## W5GeSi9 [I4mm], Ti substituting for W (site 3 of 5), 10% Ti
HSEsol results
density of states within about 0.4 eV of the Fermi energy: 0.145 states/eV per atom

## NbNi₂Sn, (110)-oriented slab, thickness ~11 Å, Al replacing the outermost Sn atoms
DFT (r2SCAN) results
work function Φ: 4.46 eV

## ScPd₄ZnInGa [Immm]
DFT-PBEsol results
volume: 15.5 Å^3/atom

## InAl₂P₂As [Imm2]
DFT (r2SCAN) results
isotropic shear modulus μ (Hill approximation): 42.22 GPa
VRH-averaged elastic modulus E: 107.4 GPa
νH: 0.271
vL (polycrystal): 6.038 km s⁻¹
transverse elastic wave velocity in the polycrystal: 3.382 km s⁻¹
Debye temperature from elastic constants: 394.6 K

## NaAlSnPbO₆ [R3]
hybrid DFT (HSE06) results
heat of formation: -1.80 eV per atom

## Ir2Cu3Al5 [C2/m]
r²SCAN+SOC results
density of states within about 0.4 eV of the Fermi energy: 0.301 states/eV per atom

## ordered Mg₀.₅Zn₀.₅SnAs₂ [I4̄], point defect In(Mg), 1 of 5 replaced
hybrid DFT (HSE06) results
remark: doubtful
energy of substitution: 1.08 eV

## Ti₄In₂C [I4₁/amd]
DFT (r2SCAN) results
calculated Eg: 0.00 eV

## MgBeSe₂(010) surface [Cm], 9.6 Å slab
DFT (LDA) results
calculated Eg: 2.61 eV

## SrTaIr₂Al [I4̄m2], point defect Zn(Al), 1 of 5 replaced
DFT (r2SCAN) results
density of states within about 0.4 eV of the Fermi energy: 0.649 states/eV per atom

## ordered HfTe₁.₇₅S₀.₂₅ [P3m1]
rVV10 results
heat of formation: -0.87 eV per atom

## L12 TaIr₃ [Pm3̄m], point defect Fe(Ir), 1 of 24 replaced
MS-PBEl results
remark: doubtful: it includes the strain energy of another functional's geometry
energy of substitution: 0.90 eV

## ordered Mg₀.₂₅Hg₀.₇₅Se₀.₂₅Te₀.₇₅(112̄0) surface [R3m], 6.8 Å slab
DFT-PBEsol results
E_vac − E_CBM: 4.15 eV

## Mg15Si [P-6m2], neutral Mg vacancy (site 5 of 5), 48-atom cell, Si-rich
DFT-PBEsol results
formation energy: 0.76 eV

## BaAuSbSe₃ [P2₁/m]
DFT (r2SCAN) results
minimum nearest-neighbour distance: 2.578 Å

## Lu2ZrO5 [Cmcm], (001) surface, 5.4 Å film
hybrid DFT (HSE06) results
calculated lowest direct band-gap energy E_dir: 4.282 eV